Simulation summary

r2SCAN predicts that Sn substituting for C at an undissociated 60° dislocation in cubic C (space group #227) (Burgers vector 1/2⟨110⟩, line along ⟨110⟩, glide plane (111), core structure: glide set, with a 5/7 ring and its core atoms paired along the line, one defect per 10.1 Å of line) has a dNN(Sn) at the dislocation core, q = 0 of 1.95 Å, a net atomic charge of Sn at the dislocation core from Löwdin population analysis, charge state 0 of 1.26 e, a distance from the dislocation core center to the most stable site, q = 0 of 1.6 Å and an excess Voronoi cell volume in the defect-free core at its preferred segregation site (charge state 0) of 23.7 %.
PBEsol gives Sn on Ir's site at the 1/2⟨110⟩ 60° dislocation in Ir (space group Fm-3m) (Burgers vector 1/2⟨110⟩, line along ⟨110⟩, glide plane (111), one defect per 8.1 Å of line) a distance between Sn and its closest neighboring atom in the bulk of 2.73 Å and a Löwdin partial charge of Sn in bulk material of -0.24 e.
r2SCAN gives Sn_Ge at the 90° Shockley partial in cubic Ge (space group #227) (Burgers vector 1/6⟨112⟩, line along ⟨110⟩, glide plane (111), core structure: glide set, with the single-period reconstruction, one defect per 16.1 Å of line) a dNN(Sn) at the dislocation core, q = 0 of 2.61 Å, a net atomic charge of Sn at the dislocation core from Löwdin population analysis, charge state 0 of 0.25 e, a distance from the dislocation core center to the most stable site, q = 0 of 3.5 Å and an excess Voronoi cell volume in the defect-free core at its preferred segregation site (charge state 0) of 7.0 %.
r2SCAN gives an added Sn atom in a-Al2O3 (for q = 0, averaged over cells with only the lowest-energy site of each counted) (remark: this method missed its lab check; a learned potential made the glass) a first-neighbour distance of the Sn atom of 2.27 Å.
PBEsol gives substitutional Sn (W site) at the 1/2⟨111⟩ dislocation of screw character in cubic W (space group #229) (1/2⟨111⟩ dislocation, line along ⟨111⟩, one defect every 8.2 Å along the dislocation) a distance between Sn and its closest neighboring atom at the core of 2.72 Å, a net charge of Sn at the dislocation core from Löwdin population analysis of -0.31 e, a lowest-energy site to core center distance of 1.5 Å and an excess Voronoi volume of the lowest-energy site, evaluated in the undecorated dislocation core of 3.4 %.
r2SCAN predicts that an added Sn atom in a-SiO2 (for q = +2, averaged over cells with only the lowest-energy site of each counted) (remark: this method missed its lab check; a learned potential made the glass) has a first-neighbour distance of the Sn atom of 2.25 Å.
r2SCAN predicts that Sn on Si's site at the perfect screw dislocation in Si (space group Fd-3m) (Burgers vector 1/2⟨110⟩, line along ⟨110⟩, core structure: glide set, reconstructed with a double period, one defect per 15.4 Å of line) has a dNN(Sn) at the dislocation core, q = 0 of 2.54 Å, a net atomic charge of Sn at the dislocation core from Löwdin population analysis, charge state 0 of 0.16 e, a distance from the dislocation core center to the most stable site, q = 0 of 2.8 Å and an excess Voronoi cell volume in the defect-free core at its preferred segregation site (charge state 0) of 4.8 %.
r2SCAN predicts that an added Sn atom in a-AlN (for q = +2, averaged over cells with only the lowest-energy site of each counted) (remark: this method missed its lab check; a learned potential made the glass) has a first-neighbour distance of the Sn atom of 2.08 Å.
r2SCAN gives substitutional Sn on the Ga site at a pure-edge threading dislocation (b = a) in hexagonal GaN (space group #186) (Burgers vector 1/3⟨11-20⟩, line along [0001], glide plane (1-100), core structure: 5/7 ring, one defect per 10.4 Å of line) a dNN(Sn) at the dislocation core, q = +1 of 2.08 Å, a net atomic charge of Sn at the dislocation core from Löwdin population analysis, charge state +1 of 1.43 e, a distance from the dislocation core center to the most stable site, q = +1 of 3.7 Å and an excess Voronoi cell volume in the defect-free core at its preferred segregation site (charge state +1) of 14.3 %.
PBEsol predicts that substitutional Sn (Mo site) at the 1/2⟨111⟩ dislocation of screw character in cubic Mo (space group #229) (1/2⟨111⟩ dislocation, line along ⟨111⟩, one defect every 8.1 Å along the dislocation) has a distance between Sn and its closest neighboring atom in the bulk of 2.77 Å and a Löwdin partial charge of Sn in bulk material of -0.36 e.